Calculated properties

[the study of adsorption in HSE06+D4 (starting from r²SCAN's structures)] Zn₄Se₃S (112̄0) surface (space group R3m, rhombohedral): E_ads of CO (HSE06+D4) = -0.40 eV
[the study of adsorption in HSE06+D4 (starting from r²SCAN's structures)] Ca₂TiPt₇P₃ (001) surface (space group I4̄m2, tetragonal), slab: large: E_ads of CO (HSE06+D4) = -1.596 eV
[the study of adsorption in HSE06+D4 (starting from r²SCAN's structures)] Ga₂Hf₅N₃ (0001) surface (space group R3̄m, rhombohedral): E_ads of CO (HSE06+D4) = -3.051 eV
[the study of adsorption in HSE06+D4 (starting from r²SCAN's structures)] Ag₂BeSnTe₄ (110) surface (space group I4̄, tetragonal), slab: large: E_ads of CO (HSE06+D4) = -0.18 eV
[the study of adsorption in HSE06+D4 (starting from r²SCAN's structures)] Y₃Pt₄Si₄ (114) surface (space group Immm, orthorhombic): E_ads of CO (HSE06+D4) = -1.33 eV
[the study of adsorption in HSE06+D4 (starting from r²SCAN's structures)] CaIn₂O₄ (calcium indate) (space group Pnma, orthorhombic), (100) surface plane, slab: large: E_ads of CO (HSE06+D4) = -0.44 eV
[the study of adsorption in HSE06+D4 (starting from r²SCAN+rVV10's structures)] Mg₄CdSe₅ (112̄0) surface (space group P3m1, trigonal): E_ads of CO (HSE06+D4) = -0.54 eV
[the study of adsorption in HSE06+D4 (starting from r²SCAN's structures)] scheelite-type thorium germanate (001) surface: E_ads of CO (HSE06+D4) = -0.47 eV
[the study of adsorption in HSE06+D4 (starting from r²SCAN+rVV10's structures)] arsenopyrite-type RuSbS (010) surface: E_ads of CO (HSE06+D4) = -2.19 eV
[the study of adsorption in HSE06+D4 (starting from r²SCAN's structures)] Ag₁₂HgS₆ (101̄1) surface (space group R3̄, rhombohedral): E_ads of CO (HSE06+D4) = -0.33 eV
[the study of adsorption in HSE06+D4 (starting from r²SCAN's structures)] ScAg₂Cd (110) surface (space group Fm3̄m, cubic): E_ads of CO (HSE06+D4) = -1.77 eV
[the study of adsorption in HSE06+D4 (starting from r²SCAN's structures)] Ca₅Al₂Sb₆ (041) surface (space group Pbam, orthorhombic): E_ads of CO (HSE06+D4) = -0.36 eV